First-principles data

[r2SCAN+rVV10//rev-vdW-DF2] CH₂CH* on Al/Ni-terminated NiAl(110) precovered with 6.4 Al(CH₃)/nm², 0.94 nm² cell (remark: the same calculation in rev-vdW-DF2 missed its lab check on clean surfaces; the layer rearranges into a higher form than its reference, and a lower one may exist): reaction energy of formation from gaseous CH₄ and gaseous H₂ = 3.11 eV, change in adsorption energy relative to the clean surface (positive = weaker binding) = 0.64 eV
[HSE06 on r2SCAN+rVV10 geometries] layered hexagonal (held flat) AlN with In on 8.33% of the cation sites, with the dopants filling adjacent basal planes in turn, stress-free, Al44In4N48 cell (remark: not checked against measurements): VBM position with the wurtzite VBM as zero, anion-aligned = 0.85 eV, CBO with respect to the wurtzite phase (anion-aligned, positive if higher than in wurtzite) = 0.40 eV